Within r2SCAN, Li3RuO4 in P2/c is found to have a Wulff shape elongation of 1.1, an ECS flatness of 1.16, a Wulff area ratio A_{hkl}/A_total for the dominant form of 20.3 %, an average surface energy γ_avg of the Wulff particle of 1.02 J/m2, a 5 nm particle formation energy of -1.735 eV/atom and a sphericity (Wulff construction) of 0.93.

Within r2SCANh, Mg8Hg3CdS12 in P1 is found to have a cell volume per atom of 24 Å^3/atom.

triclinic Ag8Mg3Ga4WF28 in P1 was studied in HSEsol, where its ΔH_f equals -2.3 eV/atom.

Within r2SCAN, the (210) cubic Y3SnC surface in Pm-3m is found to have a work function Φ of 3.1 eV.

the (1-11) triclinic Mn3Fe surface in P1 was studied in r2SCAN, where its E_surf equals 1.8 J/m2.

Within r2SCAN, the (110) orthorhombic CsAu3Si2 surface in Pmmn is found to have a work function Φ of 3.0 eV.

Within r2SCAN, tetragonal ZrTi2Ge in I-4 is found to have a ρ of 5.86 g/cm^3, an energy relative to competing phases of 137 meV per atom, an atomization energy per atom of 5.21 eV/atom and a density of states at the Fermi level of 0.82 per eV per atom.

Within a hydrogen-like model (on r2SCAN's band mass), a Mg interstitial defect (Mg(i)) in zinc metagermanate ilmenite (remark: a hydrogen-like estimate) is found to have a donor energy level below the bottom of the conduction band of 0.02 eV and a depth of the deepest CTL from the closest band edge of 0.07 eV.

tetragonal Mg3Ag6Ga in P4mm was studied in r2SCAN, where its bulk modulus B equals 79 GPa.

Within a learned potential, on slabs that it relaxed and DFT didn't, tetragonal Nb2Si in I4/mcm is found to have an average surface energy of the equilibrium crystal shape from slabs relaxed with a machine-learned potential rather than DFT of 2.881 J/m2, a relative area of the predominant {hkl} family on the equilibrium crystal shape (ECS), from MLIP-optimized slabs without DFT reoptimization of 38 %, a Wulff shape flatness (MLIP-relaxed slabs, no DFT relaxation) of 1.1, an elongation of the Wulff polyhedron based on surface slabs relaxed by a machine-learned force field instead of DFT of 1 and a Wulff shape sphericity (MLIP-relaxed slabs, no DFT relaxation) of 0.98.

the (100) tetragonal Ag16Zn8TiSi7Se32 surface in I-4 was studied in r2SCAN, where its E_surf equals 0.9 J/m2.

hexagonal PrCuGe in P63/mmc was studied in r2SCAN, where its cell volume per atom equals 21 Å^3/atom.

A Cu interstitial defect (Cu(i)) in anti-Ruddlesden–Popper Ca4Bi2O was studied in the study of a defect (r2SCAN+rVV10, against HSE06's band edges), where its defect formation energy at mid-gap under the most favorable growth conditions equals 1.07 eV and its ΔE_f of the interstitial (E_F at mid-gap, μ of the pure element) equals 1.07 eV.

Within r2SCAN, orthorhombic La4Ga6O15 in Ima2 is found to have a ρ of 5.94 g/cm^3, an energy relative to competing phases of 12 meV per atom and an atomization energy per atom of 5.79 eV/atom.

A Cd-site vacancy (V(Cd)) in tetragonal Cd2OS in I-42d was studied in r2SCAN, against HSE06's band edges, where its donor energy level below the bottom of the conduction band equals 0.27 eV, its acceptor ionisation energy (E_A − E_V) equals 1.28 eV and its depth of the deepest CTL from the closest band edge equals 0.40 eV.

Within r2SCAN, the (1-10) surface of Sr2FeIrO6 in P-1 is found to have an E_surf of 1.2 J/m2.

Within GW (G0W0 from HSE06), tetragonal BeCdGe2As4 in I-42m (start: HSE06) is found to have a computed bandgap energy of 0.4 eV.

Within r2SCAN, the (10-14) rhombohedral Bi15Sc16TaS48 surface in R3 is found to have an E_surf of 0.6 J/m2.

Within HSE06, AgIn2SbTe2 in I-4m2 is found to have a total magnetic moment per atom of 0.0 Bohr magnetons per atom.

CaCu5-type SrCu5 in P6/mmm was studied in r2SCAN, where its ρ equals 7.17 g/cm^3, its energy relative to competing phases equals 0 meV per atom, its atomization energy per atom equals 3.59 eV/atom and its density of states at the Fermi level equals 0.47 per eV per atom.

Within r2SCAN+rVV10, rhombohedral thallium bismuth selenide in R-3m is found to have a Wulff shape elongation of 1, an ECS flatness of 1.231, a Wulff area ratio A_{hkl}/A_total for the dominant form of 33 %, an average surface energy γ_avg of the Wulff particle of 0.40 J/m2, a 5 nm particle formation energy of -0.411 eV/atom and a sphericity (Wulff construction) of 0.93.

Within SCAN, Ruddlesden–Popper Ba3Zr2O7 is found to have a total magnetic moment per atom of 0.0 Bohr magnetons per atom.

Within r2SCAN, the (100) cubic Pr3TlN surface in Pm-3m is found to have an E_surf of 1.0 J/m2.

the (013) orthorhombic HfTiIr surface in Imma was studied in r2SCAN, where its work function Φ equals 4.0 eV.